Calculated properties

Compound & Space group & Theory & Remark & Formation energy per atom [eV per atom] & observed \\
\hline
Ag2AuSn & Pm & MACE-MPA-0 (machine-learned potential) & - & -0.06 & - \\
hexagonal CdS & #187 & SevenNet-0 (machine-learned potential) & doubtful: it includes the strain energy of another functional's geometry & -0.38 & CdS (P63mc): formation enthalpy = -161.9 kJ/mol (single crystal, 298 K) \\